Simulation summary

## Li₃H₃I₂ClBr₃ in Cm, biaxially strained by +1% in the (001) plane
HSE06 results
calculated direct gap Eg,dir: 5.265 eV